| crystal | space group | system | theory | remark | CBM depth below vacuum [eV] |
|---|---|---|---|---|---|
| InCr3O4Cl4 | Pmm2 | sheet, 1 layer | LDA+U | doubtful | 5.13 |
| InAs | - | (110) film, about 9 Å thick, with N for the outermost As | PBE+D3(BJ) | - | 4.62 |